HSE predicts that near-interface Pt_Si in the Si₄O₅N₂/Si(001) system (at a depth of 3.4 Å in the Si from interface 1) (remark: one site in one model) has a thermodynamic transition level ε(+1/0) relative to the Si valence band maximum of 0.03 eV and a thermodynamic transition level ε(0/-1) relative to the Si valence band maximum of 0.83 eV.
TASK gives a Si vacancy near the interface of a HfO₂/SiO₂ stack on Si(110) (4.4 Å into the Si from interface 4, the lower (110) face of Si against SiO2, at a site bonded to 4 Si) (remark: one site in one model; the same calculation in HSE06 missed its lab check) a thermodynamic transition level ε(-1/-2) relative to the Si valence band maximum of 0.85 eV.
HSE predicts that a regular Si-Si bond with added OH near the interface of nitrided SiO2 on Si(001) (at a depth of 1.2 Å in the Si from interface 1) (remark: one site in one model; one charge is only metastable; a lower structure may be missing; its rebonding leaves an atom further out short of a bond; the defect moves or rebonds away from this site; this method missed its lab check) has a thermodynamic transition level ε(+1/0) relative to the Si valence band maximum of 1.35 eV.
r²SCAN predicts that a V_N–H complex near the Si(001)/Si₃N₄ interface (within non-crystalline Si₃N₄, 2.1 Å from interface no. 1) (remark: one site in one model; one charge is only metastable; includes a wider rearrangement of the stack; the defect moves or rebonds away from this site; the same calculation in HSE06 missed its lab check) has a thermodynamic transition level ε(+1/0) relative to the Si valence band maximum of -2.53 eV and a thermodynamic transition level ε(0/-1) relative to the Si valence band maximum of 1.93 eV.